Calculated properties

* interstitial Ge near the interface of HfO2/SiO2 on Si0.75Ge0.25(001) strained to Si, 2.3 Å into the amorphous SiO2 from interface 4, the lower (001) face of Si0.75Ge0.25 against SiO2, bonded to 3 O at charge +2, bonded to 1 H + 1 O + 1 Si at charge 0, Fermi level at the VBM of Si0.75Ge0.25, against Ge: HSE06 (remark: one site in one model; not checked against measurements) formation energy (charge +2) 2.46 eV, formation energy (charge +1) 2.37 eV
* atomic H adsorbed on Al-terminated Al3Ta(110) precovered with 2.9 I per nm², 1.4 nm² cell: optB88-vdW//rev-vdW-DF2 (remark: the same calculation in rev-vdW-DF2 missed its lab check on clean surfaces) formation energy (against H2(g)) -0.26 eV, change in adsorption energy from the clean surface (positive if weaker) -0.31 eV
* AlH(MeCp) adsorbed on Al-terminated D023-ZrAl3(110): r2SCAN+rVV10//rev-vdW-DF2 (remark: the same calculation in rev-vdW-DF2 missed its lab check) formation energy (against Al(s), CH4(g) and H2(g)) 5.78 eV
* V_Ga near the HfO2/GaAs(110) interface, 7.1 Å into the GaAs from interface 2, the lower (110) face of GaAs against HfO2, at a site bonded to 4 As, Fermi level at the VBM of GaAs, against α-Ga: HSE06 (remark: one site in one model; the defect moves or rebonds away from this site; a hybrid's energy for a metal is a doubtful reference; not checked against measurements) formation energy (charge +3) 3.22 eV, formation energy (charge +2) 3.55 eV, formation energy (charge +1) 3.29 eV, formation energy (charge 0) 4.13 eV
* CH2OH coadsorbed with acac on Ir(211) (acac preadsorbed at 1.6 nm⁻²), 1.82 nm² cell, acac: acetylacetonate: r2SCAN+rVV10//rev-vdW-DF2 (remark: the same calculation in rev-vdW-DF2 missed its lab check on clean surfaces; the layer has a lower arrangement that the search missed; the search may have missed a lower arrangement of the layer) formation energy (against CH4(g), H2O(g) and H2(g)) 0.21 eV
* interstitial O near the interface of orthorhombic HfO2(100) on amorphous SiO2, 0.5 Å into the amorphous SiO2 from interface 1, bonded to 1 Hf + 1 O at charge +1, bonded to 1 Hf + 1 Si at charge -2, Fermi level at the VBM of orthorhombic HfO2, against O2 molecules: r2SCAN (remark: one site in one model; not checked against measurements) formation energy (charge +1) -0.13 eV, formation energy (charge 0) 1.13 eV, formation energy (charge -1) 2.59 eV, formation energy (charge -2) 3.40 eV
* SiCl2N(CH3)2/NiSi(010) (Ni/Si-terminated, axis convention b < a < c): optB88-vdW//rev-vdW-DF2 (remark: the same calculation in rev-vdW-DF2 missed its lab check) formation energy (against CH4(g), NH3(g), SiH4(g), HCl(g) and H2(g)) -1.95 eV
* CH3C(CH2)N adsorbed on Si-terminated CoSi2(111) precovered with 16.1 Si per nm², 1.12 nm² cell: rev-vdW-DF2 (remark: this method missed its lab check on clean surfaces) formation energy (against CH4(g), NH3(g) and H2(g)) 2.55 eV, change in adsorption energy from the clean surface (positive if weaker) 0.40 eV
* a C vacancy near the interface of SiO2 on 4H-SiC(1-100), 2.0 Å into the 4H-SiC from interface 1, at a site bonded to 4 Si, Fermi level at the VBM of 4H-SiC, against graphite: r2SCAN (remark: one site in one model; the defect moves or rebonds away from this site; includes a wider rearrangement of the stack; not checked against measurements) formation energy (charge +2) 1.98 eV
* near-interface As vacancy at Al2O3 on As-terminated In0.5Ga0.5As(001), 6.8 Å into the In0.5Ga0.5As from interface 1, the upper As-terminated (001) face of In0.5Ga0.5As against Al2O3, at a site bonded to 2 Ga + 2 In, Fermi level at the VBM of In0.5Ga0.5As, against grey As: HISS (remark: one site in one model; the defect moves or rebonds away from this site; not converged with the cell's size; not checked against measurements) formation energy (charge -3) 6.45 eV
* oxygen interstitial (O_i) in amorphous In-Ga oxide with In:Ga = 1:2, at a site where it rests at charge 0 as a peroxide ion, with O bonded to Ga at 1.91 Å, Ga at 1.94 Å, and O bonded to Ga at 1.99 Å, Ga at 2.03 Å, Fermi level at the conduction band minimum, against ½O2: HISS (remark: a learned potential made the glass; not checked against measurements, and a related check on crystals missed; a single hole may be bound too weakly; one site in one model; includes a lasting rearrangement of the glass) formation energy (charge -1) -0.05 eV
* HCO on Al-terminated NiAl(100): RPBE//rev-vdW-DF2 (remark: the same calculation in rev-vdW-DF2 missed its lab check) formation energy (against CH4(g), H2O(g) and H2(g)) 0.52 eV
* near-interfacial O_i defect in an a-SiO2/a-InGaZnO4 stack, 3.7 Å into the amorphous InGaZnO4 from interface 1, bonded to 1 O at charge +2, bonded to 2 Ga + 1 In at charge -2, Fermi level at the VBM of amorphous InGaZnO4, against O2 molecules: HISS (remark: one site in one model; includes a wider rearrangement of the stack; not converged with the cell's size; its depth differs with its charge; not checked against measurements) formation energy (charge +2) -2.99 eV, formation energy (charge -2) 6.01 eV
* CH3C(CH2)NCCH3 adsorbed on Al/Cu-terminated θ-CuAl2(101): RPBE//rev-vdW-DF2 (remark: the same calculation in rev-vdW-DF2 missed its lab check) formation energy (against CH4(g), NH3(g) and H2(g)) 6.79 eV
* As vacancy near the heterointerface of Al0.25Ga0.75As grown pseudomorphically on GaAs(001), 2.1 Å into the Al0.25Ga0.75As from interface 1, at a site bonded to 1 Al + 3 Ga, Fermi level at the VBM of GaAs, against grey As: HSE06 (remark: one site in one model; not converged with the cell's size; not checked against measurements) formation energy (charge -1) 4.45 eV, formation energy (charge -2) 5.60 eV, formation energy (charge -3) 6.67 eV
* SiCl2OCH3* on Si-terminated HfSi(210) (cell axes b < c < a): r2SCAN+rVV10//rev-vdW-DF2 (remark: the same calculation in rev-vdW-DF2 missed its lab check) formation energy (against CH4(g), H2O(g), SiH4(g), HCl(g) and H2(g)) -3.32 eV
* Al(iPr-amd) adsorbed on Al-terminated Ni2Al3(10-11), iPr-amd: N,N'-diisopropylacetamidinate: r2SCAN+rVV10//rev-vdW-DF2 (remark: the same calculation in rev-vdW-DF2 missed its lab check) formation energy (against Al(s), CH4(g), NH3(g) and H2(g)) 5.74 eV
* CHNC on the (111) surface of platinum: RPBE//rev-vdW-DF2 (remark: the same calculation in rev-vdW-DF2 missed its lab check) formation energy (against CH4(g), NH3(g) and H2(g)) 4.58 eV
* O vacancy near the Al2O3/In-terminated InAs(001) interface, 1.1 Å into the amorphous Al2O3 from interface 2, the lower cation-terminated (001) face of InAs against Al2O3, at a site bonded to 2 Al + 1 In, Fermi level at the VBM of InAs, against O2 molecules: HISS (remark: one site in one model; not converged with the cell's size; not checked against measurements) formation energy (charge +1) 4.36 eV
* NH2 on MeCp-covered Rh(211) (MeCp coverage 1.7 nm⁻²), 1.78 nm² cell: RPBE//rev-vdW-DF2 (remark: the same calculation in rev-vdW-DF2 missed its lab check on clean surfaces; the layer has a lower arrangement that the search missed) formation energy (against NH3(g) and H2(g)) -0.48 eV
* RuO3(OH)/RuAl(110) with mixed Al/Ru termination: rev-vdW-DF2 (remark: this method missed its lab check) formation energy (against Ru(s), H2O(g) and H2(g)) 0.07 eV
* Al(CH3) on Al(CH3)-precovered (5.9 nm⁻²) Al/Rh-terminated RhAl(110), 1.01 nm² cell: optB88-vdW//rev-vdW-DF2 (remark: the same calculation in rev-vdW-DF2 missed its lab check on clean surfaces) formation energy (against Al(s), CH4(g) and H2(g)) -0.08 eV, change in adsorption energy from the clean surface (positive if weaker) 0.95 eV
* Al vacancy near the heterointerface of Al0.5Ga0.5N grown pseudomorphically on GaN(0001), 4.1 Å into the Al0.5Ga0.5N from interface 1, the Ga face, (0001), of GaN against Al0.5Ga0.5N, at a site bonded to 4 N, Fermi level at the VBM of GaN, against fcc Al: r2SCAN (remark: one site in one model; the defect moves or rebonds away from this site; not checked against measurements) formation energy (charge +2) 9.49 eV
* Zn on Si's site near the interface of pseudomorphic Si0.75Ge0.25 on Si(001), 2.0 Å into the Si from interface 1, at a site bonded to 4 Si, Fermi level at the VBM of Si0.75Ge0.25, against hcp Zn and Si: HSE06 (remark: one site in one model; a charge may be bound only by the small cell; a hybrid's energy for a metal is a doubtful reference; not checked against measurements) formation energy (charge +1) 2.55 eV